First-principles data

compound	case	functional	remark	result
an O vacancy near the interface of Al2O3 on Ga-terminated GaSb(001)	0.2 Å into the amorphous Al2O3 from interface 1, the upper cation-terminated (001) face of GaSb against Al2O3, total charge +1, reaction: H in the O vacancy → the vacancy + H on a nearby anion	HSE06 hybrid DFT	one path at one site in one model; the products have a lower arrangement; not checked against measurements	reverse barrier 0.74 eV; reaction energy (final less initial state) 1.11 eV
hydroxylated α-cristobalite SiO2(101) (single silanols, 4.9 OH/nm²)	reaction O-H* + TiCp(NMe2)3 → O-Ti(C5H5)(NMe2)2* + HNMe2 (first ligand exchange), 1.63 nm² supercell	r2SCAN+rVV10	this method missed its lab check on barriers; a barrierless path may exist; a higher saddle may lie on the way; the saddle covers only a later part of the step; the saddle covers only part of the step	reverse barrier (from the adsorbed products) 0.26 eV